Computed values

Within HSE06, Ti on Al's site next to Y on Al's site in wurtzite AlN (P63mc) (charge 0, spin 1/2, about Cs symmetry, nucleus: N with 2 Al at 1.84 Å, 1 Ti at 2.01 Å and 1 Y at 2.16 Å, 2.01 Å from the atom with the most spin) is found to have a smallest-magnitude principal value of the ¹⁴N hyperfine tensor of 0.64 MHz, a ¹⁴N principal hyperfine coupling constant (middle by magnitude) of -4.53 MHz, a ¹⁴N hyperfine A-tensor eigenvalue with the largest absolute value of -4.76 MHz and a core-polarization contribution to the ¹⁴N isotropic hyperfine coupling constant of -0.75 MHz.